Computed values

Q: What does HSE06 on r²SCAN geometries give for an In atom (with a share of the trapped electrons; neighbours O at 2.18, 2.48 and 2.50 Å; nearest metal Zn at 3.24 Å; 2.26 Å from the defect) at an O vacancy holding two H (charge 0; as one H on metal and a hydroxyl; the missing O was bonded to 3 In; nearest metals In at 2.0 Å, In at 2.2 Å, In at 2.3 Å, Zn at 3.0 Å and In at 3.2 Å) in InGaZnO₄ in the amorphous state (remark: such values missed their lab check, which had only other elements; a learned potential made the glass; includes a lasting rearrangement of the glass)?
A: The C_Q(¹¹⁵In) is -341 MHz and the EFG asymmetry parameter η is 0.20.